Computed values

We ran r2SCAN meta-GGA on NiRu2Ir9 (space group P4/mmm, #123) and found that its mean net atomic charge of Ni from Bader analysis is 0.36 e, its mean net atomic charge of Ru from Bader analysis is 0.40 e and its mean net atomic charge of Ir from Bader analysis is -0.13 e.

We ran r2SCAN meta-GGA on AgPd4Se8 (space group F-43m, #216) and found that its mean atoms-in-molecules (AIM) basin volume for Ag is 23.5 Å^3, its mean atoms-in-molecules (AIM) basin volume for Pd is 15.8 Å^3 and its mean atoms-in-molecules (AIM) basin volume for Se is 26.6 Å^3.

We ran r2SCAN meta-GGA on NiSi3 (space group P21/m, #11) and found that its absorption cross section per unit volume of a small sphere in water from 400 to 700 nm is 9.3 μm²/μm³ and its absorption cross section per unit volume of a small sphere in water from 700 to 1350 nm is 4.3 μm²/μm³.

We ran r2SCAN meta-GGA on Ca2PdAg (space group P4/mmm) and found that its 4d orbital population per Pd atom (occupied states) is 9.7, its normalized first moment of the occupied Pd 4d projected density of states about E_F is -2.84 eV, its 4d orbital population per Ag atom (occupied states) is 9.9 and its normalized first moment of the occupied Ag 4d projected density of states about E_F is -5.12 eV.

We ran r2SCAN meta-GGA on La4RhInGe4 (space group C2/m, #12) and found that its calculated band gap is 0.00 eV.

When wurtzite-derived CdGeN2 is calculated with r2SCAN meta-GGA, the 4d orbital population per Cd atom (occupied states) is 10, the band center ε_4d − E_VBM of occupied Cd states is -7.07 eV, the 4s orbital population per Ge atom (occupied states) is 1.0, the band center ε_4s − E_VBM of occupied Ge states is -10.68 eV, the 4p orbital population per Ge atom (occupied states) is 1.2 and the band center ε_4p − E_VBM of occupied Ge states is -4.23 eV.

We ran r2SCAN meta-GGA on MgHfGa (space group P63/mmc, #194) and found that its unscreened intraband plasma energy is 3.67 eV, its lowest principal unscreened plasma frequency is 2.47 eV, its lowest-energy plasmon is 15.13 eV, its solar absorptance of an opaque sample is 45 %, its VLT (10 nm film) is 20 % and its spectral width of the hyperbolic regime is 0.00 eV.

We ran r2SCAN meta-GGA on Ba3Sr2Si2N6 (space group C2/c) and found that its VB1–VB2 splitting is 0.00 eV.